r²SCAN+rVV10 gives Bi4Th3La in Cmmm an interband ε2 at 3 eV of 15 and an interband ε2 at 5 eV of 12.
r²SCAN+rVV10 gives C17H14Cl2N2O2 in P-1 an atomic volume of 9.8 A^3/atom.
DFT-r2SCAN gives ordered Hf1.5Ti0.5Zn in P4mm a N(EF) of 0.76 per eV per atom.
DFT-r2SCAN gives Zn4Ga5Al2 in C2/m a Zn 3d partial density of states at the Fermi level per eV per Zn atom of 0.012, a Ga 4s partial density of states at the Fermi level per eV per Ga atom of 0.11, a Ga 4p partial density of states at the Fermi level per eV per Ga atom of 0.30 and an Al 3p partial density of states at the Fermi level per eV per Al atom of 0.28.
DFT-r2SCAN gives IrHgCsF6 in P312 a number of electrons in occupied 5p states per Cs atom of 6.0, an occupied Cs 5p band centre relative to the VBM of -7.31 eV, a number of electrons in occupied 5d states per Hg atom of 9.9, an occupied Hg 5d band centre relative to the VBM of -5.96 eV, a number of electrons in occupied 5d states per Ir atom of 6.8 and an occupied Ir 5d band centre relative to the VBM of -1.91 eV.
r²SCAN+rVV10 shifted to the HSE06 gap predicts that Mg4SnSe6 in Cc has a n(0) of 2.35, an ε∞ of 5.52, a refractive index n (λ = 589 nm) of 2.52, a Δn(λ → ∞) of 0.135, an optical anisotropy Δn (589 nm) of 0.190 and a direct absorption edge (α = 1 μm⁻¹) of 2.74 eV.
DFT-r2SCAN predicts that perovskite-type Rh3YB has a mean net atomic charge of Y from Bader analysis of 1.76 e, a mean net atomic charge of Rh from Bader analysis of -0.56 e and a mean net atomic charge of B from Bader analysis of -0.07 e.
r²SCAN+rVV10 predicts that AmCuFr2Cl6 in Fm-3m has a μ_0M_s of 0.24 T and a spin polarization at the Fermi level of 100 %.
r²SCAN+rVV10 gives TlZnSnCl5 in C2/c a first-neighbor distance r(Zn–Cl) of 2.27 Å, a first-neighbor distance r(Sn–Cl) of 2.71 Å and a first-neighbor distance r(Tl–Cl) of 3.04 Å.
DFT-r2SCAN predicts that CsTl in Fddd has a bulk modulus of 10 GPa.
DFT-r2SCAN predicts that Sn6Au5 in C2/m has an interband ε2 at 0.5 eV of 151, an interband ε2 at 0.75 eV of 102, an interband ε2 at 1 eV of 64, an interband ε2 at 1.25 eV of 51, an interband ε2 at 1.5 eV of 37 and an interband ε2 at 2 eV of 22.
r²SCAN+rVV10 gives PdGeTe4 in Cmc21 a mean Bader atomic volume of palladium of 18.8 Å3, a mean Bader atomic volume of germanium of 19.2 Å3 and a mean Bader atomic volume of tellurium of 33.1 Å3.
DFT-r2SCAN gives Cu2Ni4Sc in I4/mmm a resistivity × MFP, worst axis of 16.8 ×10⁻¹⁶ Ω m².
DFT-r2SCAN gives Pt3Ge in Imma a density of states at the Fermi level with spin-orbit coupling of 0.17 per eV per atom.
r²SCAN+U shifted to the HSE06 gap predicts that MnCdO3 in R-3 has an ordinary refractive index at 589 nm of 2.58 and a refractive index for 589 nm light polarised parallel to the c-axis of 2.49.
DFT-r2SCAN gives La4CoInTe in Cmcm a plasma frequency of 2.23 eV, an rms band velocity at the Fermi level of 2.93 ×10⁵ m/s, a bulk resistivity × electron mean free path of 31.1 ×10⁻¹⁶ Ω m², an ωp,min of 1.84 eV, a largest intraband plasma frequency of 2.56 eV and a ρλ product along the best axis of 24.8 ×10⁻¹⁶ Ω m².